Calculated properties

HSE06@PBE run on orthorhombic TaBiSr2O6 (#38) finished: computed lowest direct band-gap energy E_dir = 4.796 eV
HSE06@PBE run on vacancy-ordered double perovskite Rb2SnBr6 (Fm-3m), on the lattice of Rb2SnCl6 finished: computed lowest direct band-gap energy E_dir = 1.927 eV